We ran DFT (r2SCAN) on Cd3SnHgSe5 in R3m and found that its volume is 24.0 Å³ per atom.

We ran DFT (PBEsol) on Pb3CdSe4 in P4/mmm (-2% biaxial strain in the (100) plane) and found that its energy relative to the unstrained cell is 6.964 meV/atom and its mean in-plane stress, positive in tension is -2.110 GPa.

We ran TASK on In3S4 in Fd-3m (-2% isotropic strain within the (001) plane) and found that its density of states within about 0.4 eV of the Fermi level is 0.333 states/eV per atom.

We ran DFT (PBEsol) on Au2CdSiS2Se2 in C2 and found that its volume is 23.0 Å³ per atom.

We ran DFT (r2SCAN) on TaVSi2As2 in P4mm (+3.6% isotropic strain within the (110) plane) and found that its lattice constant a is 3.489 Å, its lattice constant c is 7.945 Å, its density is 7.527 g/cm³, its mean distance to the nearest neighbour is 2.554 Å, its shortest distance from V to its first shell of neighbours is 2.594 Å and its longest distance from V to its first shell of neighbours is 2.851 Å.

When Cu2InGaTe4 in Pmm2 is calculated with hybrid DFT (HSE06) (remark: doubtful: it includes the strain energy of another functional's geometry), the energy relative to the I-42m order is 3.522 meV/atom.

We ran rev-vdW-DF2 on HfNbPtS6 in P3m1 (+2% [11-20] uniaxial strain) and found that its reflectance at 589 nm is 43.00 %, its refractive index at 589 nm is 4.034, its extinction coefficient at 589 nm is 1.723, its refractive index at 193 nm is 2.042 and its extinction coefficient at 193 nm is 1.671.

When AlB2N2P in Imm2 is calculated with DFT (r2SCAN), the formation energy is -0.66 eV per atom.

When C14 TiCr2 (at a pressure of 3 GPa) is calculated with DFT (PBEsol), the calculated band gap is 0.00 eV.

We ran rev-vdW-DF2 on Li2GeBr4 in I4/mmm and found that its electron effective mass is 0.19 electron masses.

We ran DFT (r2SCAN) on BaSr2Ti3O9 in P4/mmm (-0.5% isotropic strain within the (100) plane) and found that its volume is 12.2 Å³ per atom.

We ran DFT (PBEsol) on TlCdSbBr6 in P312 and found that its elastic constant C13 is 12.61 GPa, its elastic constant C33 is 15.10 GPa, its elastic constant C44 is 7.05 GPa, its Poisson's ratio (Hill average) is 0.350, its longitudinal speed of sound in a polycrystal is 2.199 km/s and its transverse speed of sound in a polycrystal is 1.056 km/s.

We ran hybrid DFT (HSE06) on TlAsH4 in C2 and found that its electron effective mass is 0.58 electron masses.

We ran MACE-MPA-0 (machine-learned potential) on CaPr2Sc2O7 in I4/mmm and found that its lowest optical phonon at the zone centre (negative if imaginary) is -152.6 cm⁻¹.

We ran hybrid DFT (HSE06) on CaGa2AsPO7 in R3 and found that its calculated smallest direct gap is 4.949 eV.

We ran DFT (PBEsol) on Ti2Co5NiAl4 in I4/mmm (+1% [001] uniaxial strain) and found that its volume is 11.9 Å³ per atom.

We ran DD-r2SCANH on cinnabar (mercury sulfide) (at a pressure of 2 GPa) and found that its calculated smallest direct gap is 2.164 eV. In experiments on HgS (P3121) at ambient pressure, the band gap is 2.1 eV (red form).

We ran hybrid DFT (HSE06) on Fr2TeCl6 in Fm-3m and found that its onset of strong absorption (10 per μm) is 3.797 eV, its reflectance at 589 nm is 10.13 %, its refractive index at 589 nm is 1.934, its extinction coefficient at 589 nm is 0.000, its refractive index at 193 nm is 2.059 and its extinction coefficient at 193 nm is 1.421.

When Pt3Cu3Ga2 in Pmmm (with the lattice vectors of Ag3Cu3Ga2) is calculated with DFT (r2SCAN), the mean distance to the nearest neighbour is 2.703 Å and the mean distance from the Pt site to its 12 nearest neighbours is 2.742 Å.

We ran DFT (PBEsol) on YZnGa in P-6m2 and found that its density is 6.381 g/cm³, its mean distance to the nearest neighbour is 2.699 Å, its lattice constant a is 4.348 Å, its lattice constant c is 3.560 Å and its shortest distance from Ga to another atom is 2.511 Å.

When LaCuGa in P63/mmc is calculated with PET-OMAD-S (machine-learned potential), the shear modulus (Hill average) is 21.73 GPa, the Young's modulus (Hill average) is 58.61 GPa, the elastic constant C11 is 127.8 GPa, the elastic constant C12 is 66.92 GPa, the elastic constant C13 is 49.04 GPa and the elastic constant C33 is 58.94 GPa.

When MnRhPd6 in P4/mmm is calculated with MS-PBEl (remark: doubtful), the density of states within about 0.4 eV of the Fermi level is 1.198 states/eV per atom and the largest spin moment on one atom is 4.077 μB.

When SnGeSe2 in Pm (+1.5% [010] uniaxial strain) is calculated with HSE06@PBE, the calculated band gap is 1.15 eV.

When CuSiPS in R3m is calculated with PBE0, the onset of strong absorption (10 per μm) is 2.956 eV, the reflectance at 589 nm is 25.31 %, the refractive index at 589 nm is 3.025, the extinction coefficient at 589 nm is 0.000, the refractive index at 193 nm is 2.675 and the extinction coefficient at 193 nm is 2.316.

When Y4Al3N7 in R3m is calculated with DFT (r2SCAN), the electron effective mass is 0.34 electron masses.

We ran DFT (r2SCAN) on GaAl4B3As8 in Cm and found that its hole mass (harmonic mean over directions) is 0.217 m_e.

When Mg2CuGaSe4 in I-4 (at a pressure of 4 GPa) is calculated with DFT (r2SCAN), the volume is 22.6 Å³ per atom.

When Au7Cu2 in C2/m is calculated with MACE-MPA-0 (machine-learned potential), the shear modulus (Hill average) is 23.53 GPa, the Young's modulus (Hill average) is 66.65 GPa, the Poisson's ratio (Hill average) is 0.416, the longitudinal speed of sound in a polycrystal is 3.155 km/s, the transverse speed of sound in a polycrystal is 1.196 km/s and the elastic Debye temperature is 157.4 K.

When AuNi4In in Cmmm is calculated with AM05, the calculated band gap is 0.00 eV.

We ran r2SCAN+D3(BJ) on Cu2ZrTe3 in P21/m and found that its lattice constant a is 7.556 Å, its lattice constant b is 3.981 Å, its lattice constant c is 10.57 Å, its density is 6.482 g/cm³, its mean distance to the nearest neighbour is 2.644 Å and its β of the conventional cell is 104.4 °.

We ran DFT (r2SCAN) on Pb2Mn2STe3 in C2/m (remark: not the ground state) and found that its density is 7.033 g/cm³, its mean distance to the nearest neighbour is 2.914 Å, its lattice constant a is 14.14 Å, its lattice constant b is 4.273 Å, its lattice constant c is 7.491 Å and its β of the conventional cell is 101.6 °.

We ran LAK on Ag8Pd in P-3m1 (remark: doubtful: it includes the strain energy of another functional's geometry) and found that its formation energy is 0.04 eV per atom.